Computed values

an orthorhombic In3Ga2As3Sb2(010) slab [No. 44] (4.3 Å thick film) was studied in r²SCAN, where its ionization potential (IP) equals 4.72 eV. Sn(Nb) in trigonal NbS (niobium monosulfide) [No. 164] (1/18 substitution) was studied in HSE, where its mean density of states in a window of roughly ±0.4 eV centred on E_F equals 0.460 states/eV per atom. Within r²SCAN, V(Zn)^× (site 5 of 7) in monoclinic ordered Mg0.125Zn0.875O [No. 8] (periodic cell with 32 atoms) (remark: doubtful: the moment doesn't fit the electron count, so bands are partly filled on this k-mesh) is found to have a theoretical maximum gap around the Fermi energy of 1.494 eV and a theoretical HOMO-LUMO energy gap ΔE_HL of 0.000 eV. a monoclinic MnPdTe4(010) slab [No. 12] (8.0 Å thick film) was studied in HSE (remark: doubtful: it includes the strain energy of another functional's geometry), where its E_surf equals 0.45 J/m2. Within LDA (VWN), an orthorhombic Sc3SeS2(001) slab [No. 71] (22.2 Å thick film) is found to have a theoretical energy gap of 0.00 eV. Within r²SCAN, Ba(Ta)^× in trigonal Ba3ScTa2O9 [No. 164] (supercell size: 30 atoms, reference: pure elements) is found to have an E_f of 5.55 eV. Within r²SCAN, a tetragonal NbCuAl(110) slab [No. 107] (4.1 Å thick film) is found to have an E_vac − E_F of 4.46 eV. Within PET-OMat-S (machine-learned potential), trigonal Co5Pd [No. 164] is found to have a single-crystal elastic constant C44 of 76.22 GPa, a ν_H of 0.281, a polycrystalline longitudinal sound velocity of 5.629 km/s, a speed of sound (shear waves, polycrystal) of 3.106 km/s and a Debye temperature Θ_D from the average sound velocity of 453.1 K. hexagonal BaCrS3 [No. 194] was studied in GGA-PBEsol, where its mean density of states in a window of roughly ±0.4 eV centred on E_F equals 0.602 states/eV per atom, its spin polarisation in the vicinity of the Fermi level equals 53.78 % and its maximum local spin moment equals 1.706 μ_B. V(Sn)^× in trigonal MgGa2SnO6 [No. 164] (periodic cell with 40 atoms) was studied in LDA (remark: doubtful: the moment doesn't fit the electron count, so bands are partly filled on this k-mesh), where its total magnetization of the cell equals 3.17 μ_B and its maximum local spin moment equals 0.504 μ_B. C(i)^× in hexagonal SrMgCu2 [No. 194] (periodic cell with 32 atoms) was studied in GGA-PBEsol, where its mean density of states in a window of roughly ±0.4 eV centred on E_F equals 0.466 states/eV per atom. O(i)^× in hexagonal Mg14NbGa [No. 187] (periodic cell with 32 atoms) was studied in AM05, where its mean density of states in a window of roughly ±0.4 eV centred on E_F equals 0.438 states/eV per atom. NiPdSe2 [Pnnm] was studied in vdW-DF-cx, where its theoretical energy gap equals 0.00 eV. F(i)^× in rhombohedral Ca2AsI [No. 166] (periodic cell with 28 atoms) was studied in HSE, where its theoretical maximum gap around the Fermi energy equals 2.244 eV and its theoretical HOMO-LUMO energy gap ΔE_HL equals 0.000 eV. V(Sb)^× in tetragonal In4PAsSb2 [No. 121] (periodic cell with 32 atoms) was studied in r2SCAN+D3(BJ)-ATM (remark: doubtful: the moment doesn't fit the electron count, so bands are partly filled on this k-mesh), where its total magnetization of the cell equals 0.750 μ_B and its maximum local spin moment equals 0.046 μ_B. H(F) in cubic Cs2NaAlF6 [No. 225] (1/24 substitution) was studied in r²SCAN, where its unit-cell parameter a equals 8.600 angstrom, its mean nearest-neighbor distance d_NN of the dopant site equals 1.725 angstrom and its relative variation of the volume per atom equals 0.077 %. hexagonal CuAuO2 [No. 194] was studied in MACE-MPA-0 (machine-learned potential), where its modulus of rigidity (Hill average) equals 28.18 GPa, its polycrystalline Young's modulus (Hill) equals 78.77 GPa, its single-crystal elastic constant C11 equals 139.1 GPa, its single-crystal elastic constant C12 equals 103.7 GPa, its single-crystal elastic constant C13 equals 105.0 GPa and its single-crystal elastic constant C33 equals 323.6 GPa. The (100) surface of BaFeP [P4/nmm] (9.5 Å film) was studied in r²SCAN, where its E_surf equals 1.03 J/m2. The (11-20) surface of IrB [P-6m2] (4.5 Å film) was studied in r²SCAN, where its average nearest-neighbor distance equals 2.085 angstrom, its film thickness t from the outermost nuclear positions equals 2.972 angstrom and its shortest interatomic distance equals 2.041 angstrom. Within HSE, an orthorhombic Sc4ZrN5(010) slab [No. 71] (8.9 Å thick film) (remark: doubtful) is found to have an E_vac − E_F of 2.17 eV. Within GGA-PBEsol, the (100) surface of GdZnAsO [P4/nmm] (7.9 Å film) is found to have an ionization potential (IP) of 3.69 eV. A neutral As vacancy in In4P3As [I212121] (32-atom cell) was studied in r²SCAN, where its theoretical maximum gap around the Fermi energy equals 0.203 eV. Bi substituting for As (site 2 of 2) in Sc5As4Se [C2/m] (1 in 12) was studied in r²SCAN, where its unit-cell parameter a equals 6.744 angstrom, its b equals 19.48 angstrom, its cell parameter along the c axis equals 3.896 angstrom, its average distance from the impurity site to the 6 nearest atoms equals 2.873 angstrom and its relative variation of the volume per atom equals 2.042 %. Within r²SCAN, O(N) in tetragonal Ba2RhAgN [No. 123] (1/6 substitution) is found to have a ΔE_sub of -2.52 eV.